{"formula": "C17H16F2O2", "sg": "P-1", "xc": "r²SCAN+rVV10", "hole effective mass at 19° from the normal to the ac plane [m_0]": 3.7, "hole effective mass at 6° from the c axis [m_0]": 15, "hole effective mass at 22 degrees from the crystallographic a direction [m_0]": 42}
{"formula": "rhombohedral K3Tl3NiF8", "sg": "R-3m, #166", "xc": "HSE06 hybrid DFT", "max abs(m) in Ni atomic spheres [μB]": 1.77}
{"formula": "tetragonal ScCoRh2C", "sg": "P4/mmm, #123", "xc": "r2SCAN meta-GGA", "formation enthalpy [eV per atom]": -0.4}
{"formula": "monoclinic LiCuSnO4", "sg": "C2/m, #12", "xc": "r²SCAN shifted to the HSE06 gap", "refractive index extrapolated to infinite wavelength": 2.19, "optical permittivity ε_opt": 4.82, "refractive index n (λ = 589 nm)": 2.43, "double refraction at long wavelengths": 0.281, "birefringence Δn at 589 nm": 0.364, "direct absorption onset at α = 1 μm⁻¹ [eV]": 2.55}
{"formula": "Sr(O2)Br2", "sg": "C2/m", "xc": "r²SCAN+rVV10 shifted to the HSE06 gap", "refractive index extrapolated to infinite wavelength": 1.59, "optical permittivity ε_opt": 2.52, "refractive index n (λ = 589 nm)": 1.61, "double refraction at long wavelengths": 0.098, "birefringence Δn at 589 nm": 0.103, "V-number": 45}
{"formula": "tetragonal Sc4RuAu3", "sg": "P4/mmm, #123", "xc": "r2SCAN meta-GGA", "nearest-neighbour Sc–Ru distance [Å]": 2.79, "nearest-neighbour Sc–Au distance [Å]": 2.91}
{"formula": "MnNi14Zn", "sg": "Amm2", "xc": "r2SCAN meta-GGA", "mean Bader basin volume V_Bader of Mn [Å^3]": 10.0, "mean Bader basin volume V_Bader of Ni [Å^3]": 10.9, "mean Bader basin volume V_Bader of Zn [Å^3]": 10.6}
{"formula": "orthorhombic Pd3Bi2Sb", "sg": "Cmcm, #63", "case": "Mössbauer hyperfine parameters of 121Sb", "xc": "r2SCAN meta-GGA", "δ(Sb) relative to InSb [mm/s]": -0.26, "signed quadrupole coupling constant (QCC) of Sb [mm/s]": 1.29, "Sb-site V_zz [×10²¹ V/m²]": -2.94, "EFG asymmetry parameter η at the Sb site": 0.24}
{"formula": "YbReO3", "sg": "Pnma", "xc": "r2SCAN meta-GGA", "formation enthalpy [eV per atom]": -2.3}
{"formula": "tetragonal VCr3Ni12", "sg": "P4/mmm, #123", "xc": "r2SCAN meta-GGA", "net spin moment [μB/atom]": 0.5}
{"formula": "monoclinic Hf2Ta4Ge3C3", "sg": "C2/c, #15", "xc": "r2SCAN meta-GGA", "mean Bader basin volume V_Bader of Hf [Å^3]": 12.5, "mean Bader basin volume V_Bader of Ta [Å^3]": 13.3, "mean Bader basin volume V_Bader of Ge [Å^3]": 20.3, "mean Bader basin volume V_Bader of C [Å^3]": 12.0}
{"formula": "tetragonal La2CoIr3Si4", "sg": "P-4m2, #115", "xc": "r2SCAN meta-GGA", "calculated electronic band gap E_g with SOC included [eV]": 0.00}
{"formula": "orthorhombic (H3O)CdCl3", "sg": "Pnma, #62", "xc": "r²SCAN+rVV10", "average partial charge on cadmium by Bader partitioning [e]": 1.23, "average partial charge on oxygen by Bader partitioning [e]": -1.19, "average partial charge on hydrogen by Bader partitioning [e]": 0.64, "average partial charge on chlorine by Bader partitioning [e]": -0.65}
{"formula": "tetragonal La2ScPt2", "sg": "P4/mbm, #127", "xc": "r2SCAN meta-GGA", "La 5d PDOS per atom integrated over occupied states": 2.2, "barycentre of the filled part of the La 5d band referenced to the Fermi energy [eV]": -2.51, "La 4f PDOS per atom integrated over occupied states": 0.2, "barycentre of the filled part of the La 4f band referenced to the Fermi energy [eV]": -2.30, "Sc 3d PDOS per atom integrated over occupied states": 1.6, "barycentre of the filled part of the Sc 3d band referenced to the Fermi energy [eV]": -1.60}
{"formula": "monoclinic MgFeF4", "sg": "C2/c, #15", "xc": "r²SCAN+U", "Mg-site V_zz [×10²¹ V/m²]": -0.93, "EFG asymmetry parameter η at the Mg site": 0.21, "absolute value of eQV_zz/h at the magnesium nucleus [MHz]": 4.48, "Mg NQR frequency ν_NQR (highest line) [MHz]": 1.33, "Fe-site V_zz [×10²¹ V/m²]": 17.5, "EFG asymmetry parameter η at the Fe site": 0.23}
{"formula": "monoclinic Na5AmNbP4", "sg": "Cc, #9", "xc": "r2SCAN meta-GGA", "magnetic moment at the Am site [μB]": 6.36, "magnetic moment at the Nb site [μB]": 0.11}